Simulation summary

Formula & Symmetry & System & Theory & Remark & Result \\
\hline
TaSi2 & P6222 & free-standing 1.75 nm thick (0001) film, 8 atomic layers, 300 K, current along [10-10] & PBEsol + non-self-consistent spin-orbit coupling on rescaled r2SCAN geometries & not checked against measurements & ballistic conductance divided by width (G$_{b}$/W) 9.66 G₀/nm; ballistic conductance normalised to cross-sectional area 0.429 ×10¹⁵ S/m²; Sharvin conductance per unit area relative to the bulk value 1.19; bulk-normalized conductivity (CRTA, same τ as bulk) 0.793 \\
Co & P63/mmc & free-standing 1.1 nm thick (11-20) film, 9 atomic layers, 300 K, current along [0001] & RPBE on rescaled PBEsol geometries & not checked against measurements; a lower magnetic state may have been missed & ballistic electrical conductance per unit width with a rigid -0.2 eV shift of the Fermi level 14.5 G₀/nm; ballistic electrical conductance per unit width with a rigid -0.1 eV shift of the Fermi level 14.6 G₀/nm; ballistic electrical conductance per unit width with a rigid +0.1 eV shift of the Fermi level 15.5 G₀/nm; ballistic electrical conductance per unit width with a rigid +0.2 eV shift of the Fermi level 16.0 G₀/nm \\
VSi2 & P6222 & free-standing 1.13 nm thick (10-10) film, 17 atomic layers, both faces Si-terminated and cut 0.64 Å above the next Si layer, 300 K, current along [0001] & DFT-r2SCAN & not checked against measurements; magnetic here, unlike the bulk, perhaps spuriously; functionals differ widely on its moments & ballistic conductance divided by width (G$_{b}$/W) 2.95 G₀/nm; ballistic conductance normalised to cross-sectional area 0.201 ×10¹⁵ S/m²; Sharvin conductance per unit area relative to the bulk value 0.500; bulk-normalized conductivity (CRTA, same τ as bulk) 0.233; percentage of ballistic conductance carried by majority-spin electrons 35 % \\
CoSi2 & Fm-3m & free-standing 1.13 nm thick (110) film, 6 atomic layers, with 5 H atoms/nm² adsorbed in an ordered layer on the top face, 300 K, current along [1-10] & RPBE on rescaled r2SCAN geometries & not checked against measurements & ballistic conductance divided by width (G$_{b}$/W) 9.67 G₀/nm; ballistic conductance normalised to cross-sectional area 0.656 ×10¹⁵ S/m²; Sharvin conductance per unit area relative to the bulk value 0.837; bulk-normalized conductivity (CRTA, same τ as bulk) 0.612; ballistic conductance ratio G/G$_{clean}$ (same crystallographic direction) 1.03 \\
WC & P-6m2 & free-standing 0.71 nm thick (0001) film, 5 atomic layers, both faces W-terminated, with 6.8 Cl atoms/nm² adsorbed in an ordered layer on the top face, 300 K, current along [11-20] & PBEsol + non-self-consistent spin-orbit coupling on rescaled r2SCAN geometries & not checked against measurements; the adsorbed atoms are so close that they probably repel and overlap & ballistic electrical conductance per unit width with a rigid -0.2 eV shift of the Fermi level 4.82 G₀/nm; ballistic electrical conductance per unit width with a rigid -0.1 eV shift of the Fermi level 5.09 G₀/nm; ballistic electrical conductance per unit width with a rigid +0.1 eV shift of the Fermi level 5.09 G₀/nm; ballistic electrical conductance per unit width with a rigid +0.2 eV shift of the Fermi level 5.44 G₀/nm \\
CoSi & P213 & free-standing 0.76 nm thick (111) film, 12 atomic layers, unlike faces with the top one Co-terminated and cut 0.71 Å above the next Si layer, with 3 N atoms/nm² adsorbed in an ordered layer on the top face, 300 K, current along [1-21] & PBEsol on rescaled r2SCAN geometries & not checked against measurements; functionals differ widely on its moments & ballistic conductance divided by width (G$_{b}$/W) 2.63 G₀/nm; ballistic conductance normalised to cross-sectional area 0.268 ×10¹⁵ S/m²; Sharvin conductance per unit area relative to the bulk value 3.49; bulk-normalized conductivity (CRTA, same τ as bulk) 2.46; percentage of ballistic conductance carried by majority-spin electrons 60 %; ballistic conductance ratio G/G$_{clean}$ (same crystallographic direction) 0.943 \\
TaN & P-6m2 & free-standing 1.3 nm thick (0001) film, 9 atomic layers, both faces Ta-terminated, with 6.7 H atoms/nm² adsorbed in an ordered layer on the top face, 300 K, current along [1-100] & PBEsol on rescaled r2SCAN geometries & not checked against measurements; a slightly lower magnetic state may exist & ballistic conductance divided by width (G$_{b}$/W) 5.49 G₀/nm; ballistic conductance normalised to cross-sectional area 0.329 ×10¹⁵ S/m²; Sharvin conductance per unit area relative to the bulk value 7.10; bulk-normalized conductivity (CRTA, same τ as bulk) 6.19 \\
OsSi & Pm-3m & free-standing 0.44 nm thick (100) film, 3 atomic layers, both faces Si-terminated, 300 K, current along [010] & RPBE on rescaled r2SCAN geometries & not checked against measurements & ballistic conductance divided by width (G$_{b}$/W) 4.72 G₀/nm; ballistic conductance normalised to cross-sectional area 0.820 ×10¹⁵ S/m²; Sharvin conductance per unit area relative to the bulk value 1.80; bulk-normalized conductivity (CRTA, same τ as bulk) 0.932 \\